According to r2SCAN, a Si dangling bond (backed by two O and one Si) near the interface of SiO2 on Si(110) (1.4 Å into the amorphous SiO2 from interface 1, total charge 0, reaction: Si-H + HCl → Si-Cl + H2) (remark: one path at one site in one model; the products have a lower arrangement; only H's modes are counted; not checked against measurements) has a zero-point vibrational energy (ZPVE) correction to the forward barrier height, with H of -0.066 eV, a ZPE correction to E_a,fwd with D in place of H of -0.047 eV, a ZPE(transition state) − ZPE(final state) for hydrogen of -0.022 eV, a ZPE(transition state) − ZPE(final state) for deuterium of -0.016 eV, a zero-point vibrational energy (ZPVE) correction to the energy of reaction, with H of -0.044 eV and a ZPE correction to ΔE_rxn with D in place of H of -0.031 eV.